At the r2SCAN+rVV10 level, an unsupported ultrathin film of rutile-phase TiO2 (P42/mnm) consisting of 6 cation planes parallel to (110) (without adsorbed species) (remark: not checked against measurements) shows a surface stress component parallel to the 2.95 Å lattice vector (positive = tensile) of 1.56 N/m, a surface stress component perpendicular to the 2.95 Å axis (positive in tension) of 2.42 N/m and a magnitude of the surface shear stress along the 2.95 Å cell edge of 0.01 N/m.